Simulation summary

monoclinic BiSb3Te6 (#6), temperature: 300, bands: hse06, doping: 19
functional: Boltzmann transport at a constant relaxation time (r2SCAN's bands fitted to HSE06's, with spin-orbit coupling)
Seebeck coefficient with 10¹⁹ electrons per cm³ at 300 K from the bands alone: -178 μV/K
conductivity mass with 10¹⁹ electrons per cm³ at 300 K: 0.16 mₑ
complexity factor with 10¹⁹ electrons per cm³ at 300 K: 3.5
peak power factor with electrons at 300 K for 10 fs: 6.1 μW/(cm K²)
peak power factor with electrons at 300 K for 10 fs along the best axis: 8.7 μW/(cm K²)
ratio of the best axis's peak power factor with electrons at 300 K to the worst axis's at that doping: 9.9

Ga4GeSb2Te (I-42m)
functional: r2SCAN+rVV10
volume: 27.4 Å³/atom

Ba2ZnO3 (C2/c)
functional: r²SCAN
lattice thermal conductivity along a at 300 K by the Boltzmann equation in r2SCAN: 1.82 W/(m K)
lattice thermal conductivity along b at 300 K by the Boltzmann equation in r2SCAN: 1.85 W/(m K)
lattice thermal conductivity along c at 300 K by the Boltzmann equation in r2SCAN: 2.15 W/(m K)
free path beyond which half of the heat is carried at 300 K by the Boltzmann equation in r2SCAN: 31.2 nm
mean lattice thermal conductivity with one isotope of each element at 300 K by the Boltzmann equation in r2SCAN: 1.94 W/(m K)
share of the heat-carrying phonons' scattering that is by four-phonon collisions at 300 K by the Boltzmann equation in r2SCAN: 9.0 %

V4MoMn (P4/mmm)
functional: r²SCAN
net magnetic moment: 0.00 μB/atom